{"formula": "a-InGaZnO4 at a low density of 5.24 g/cm³", "case": "O atom (bonded to 2 Ga and 2 Zn; 3.57 Å from the defect) at interstitial H (charge +1; as a hydroxyl; nearest metals Zn at 2.7 Å, Zn at 2.7 Å, Zn at 2.7 Å, Zn at 3.5 Å and In at 3.8 Å)", "xc": "DFT (r2SCAN)", "remark": "not checked against measurements; a learned potential made the glass; without the cell's charged background, about 0.2 eV higher per unit of positive charge; with the core hole its sign may differ", "O 1s BE shift (initial state only) vs. mean O BE of the defect-free film [eV]": -0.22, "initial-state ΔBE(O 1s) vs. the same atom without the defect [eV]": 0.15}